Computed values

With DFT (r2SCAN), we obtain for Zr3NbIn2 (Cmmm) a real part ε1 of the complex permittivity for 633 nm light of 6.0 and an imaginary dielectric function ε2(633 nm) of 27.
With DFT (r2SCAN), we obtain for Mg8RuIn2 (No. 71) a real part ε1 of the complex permittivity for 633 nm light of -4.6 and an imaginary dielectric function ε2(633 nm) of 29.
With r2SCAN+rVV10, we obtain for Cs2HgGaI3 (No. 71) a real part ε1 of the complex permittivity for 633 nm light of 3.3 and an imaginary dielectric function ε2(633 nm) of 1.2.
With DFT (r2SCAN), we obtain for Pt3In2Bi (Cmcm) a real part ε1 of the complex permittivity for 633 nm light of -7.4 and an imaginary dielectric function ε2(633 nm) of 15.
With DFT (r2SCAN), we obtain for PtSnGe (F-43m) a real part ε1 of the complex permittivity for 633 nm light of 1.3 and an imaginary dielectric function ε2(633 nm) of 19.
With DFT (r2SCAN), we obtain for Mg2InGa6 (No. 71) a real part ε1 of the complex permittivity for 633 nm light of -12 and an imaginary dielectric function ε2(633 nm) of 39.
With r2SCAN+rVV10, we obtain for K3Tl2PaSe6 (C2/m) a real part ε1 of the complex permittivity for 633 nm light of 6.0 and an imaginary dielectric function ε2(633 nm) of 4.5.
Calculations on CuAgAu (P21/m) with DFT (r2SCAN) yield a real part ε1 of the complex permittivity for 633 nm light of -12 and an imaginary dielectric function ε2(633 nm) of 7.2.
With DFT (r2SCAN), we obtain for Ca2Rh5ZnSi2 (No. 127) a real part ε1 of the complex permittivity for 633 nm light of 0.05 and an imaginary dielectric function ε2(633 nm) of 21.
With DFT (r2SCAN), we obtain for MgZnSn (No. 186) a real part ε1 of the complex permittivity for 633 nm light of 33 and an imaginary dielectric function ε2(633 nm) of 63.
With DFT (r2SCAN), we obtain for ZrPd5Zn (P4/mmm) a real part ε1 of the complex permittivity for 633 nm light of 23 and an imaginary dielectric function ε2(633 nm) of 17.
With DFT (r2SCAN), we obtain for Au2Al2Sn (No. 139) a real part ε1 of the complex permittivity for 633 nm light of -22 and an imaginary dielectric function ε2(633 nm) of 25.